At the rev-vdW-DF2 level, Ir(EtCp)(cod) adsorbed on Ir(211) precovered with 7.7 NH per nm² (1.82 nm² cell, cod: 1,5-cyclooctadiene) (remark: this method missed its lab check on clean surfaces; an adsorbed state may be short-lived; an adsorbate's ring lies on the surface, and has nearly left its metal; it binds differently on the clean surface) shows a ΔE_ads relative to the clean surface (positive = weaker adsorption) of 3.28 eV.